First-principles data

La3S4 (space group I-43d) was studied in r2SCAN, where its formation energy equals -2.47 eV atom⁻¹. Experiment gives it a formation enthalpy of -401 kcal/mol (298 K). Ni9 Sr1 (space group #2) was studied in r2SCAN, where its formation energy equals 0.04 eV atom⁻¹. half-Heusler LuPdSb was studied in r2SCAN, where its net magnetic moment μ equals 0.00 Bohr magnetons per atom. B1 H4 P1 (space group #31) was studied in r2SCAN+rVV10, where its cell volume per atom equals 10.3 Å³ per atom. Within HSE06+D3, B1 H1 S1 (space group #186) is found to have a formation energy of -0.39 eV atom⁻¹. Within r2SCAN with the gap of VASP's r2SCAN, with independent particles, Cs4Dy3BiS8 (space group R-3m) (gap: own, wavelength: 203, period: 106, width: 32, height: 158) is found to have a film refractive index at 203 nm of 2.18 and an Im(ñ) of the film at 203 nm of 1.18. ZnGaSnAs3 (space group C2221) was studied in r2SCAN+rVV10, from the elastic constants, where its compressional wave speed in the polycrystal equals 4.68 km s⁻¹, its S-wave velocity V_S of the polycrystalline aggregate equals 2.67 km s⁻¹ and its Θ_D (elastic) equals 303 K. Within r2SCAN, LiWSbO6 (space group R3) is found to have a G of 104 GPa and an E-modulus of 243 GPa. The (10-12) surface of AcPtSb (space group P63/mmc) was studied in r2SCAN, where its E_surf equals 0.81 J/m2. TaMo2Sn (space group P42/mmc) was studied in r2SCAN, where its G equals 107 GPa and its E-modulus equals 276 GPa. Co1 Ni1 V2 (space group #139) was studied in OFR2, where its density equals 8.01 g/cm3 and its density of states at the Fermi energy equals 0.96 per eV per atom. Within r2SCAN, Pd5CuHg3 (space group Cmmm) is found to have a theoretical bandgap energy of 0.00 eV.